Calculated properties

Al3Ga3As2Sb4 in C222, No. 21; LDA; mass density: 4.927 g/cm3; average nearest-neighbor distance: 2.545 Å; lattice constant a: 5.929 Å; unit-cell edge length b: 17.77 Å; cell parameter along the c axis: 5.929 Å; mean interatomic distance between gallium and its 4 nearest neighbouring atoms: 2.563 Å
Ga2AlBN2P2 in Pm; r2SCAN; mass density: 4.106 g/cm3; average nearest-neighbor distance: 1.863 Å; lattice constant a: 5.567 Å; unit-cell edge length b: 3.340 Å; cell parameter along the c axis: 5.811 Å; interaxial angle β in the conventional cell: 90.73 °
Co10AgPd3 in Pm, No. 6; PBE; mass density: 9.616 g/cm3; average nearest-neighbor distance: 2.493 Å; lattice constant a: 4.540 Å; unit-cell edge length b: 2.621 Å; cell parameter along the c axis: 14.83 Å; interaxial angle β in the conventional cell: 95.90 °
SnSiGe2O8 in Imm2, No. 44; PBEsol; mass density: 5.983 g/cm3; average nearest-neighbor distance: 1.849 Å; lattice constant a: 6.254 Å; unit-cell edge length b: 6.372 Å; cell parameter along the c axis: 5.852 Å; mean interatomic distance between silicon and its 6 nearest neighbouring atoms: 1.823 Å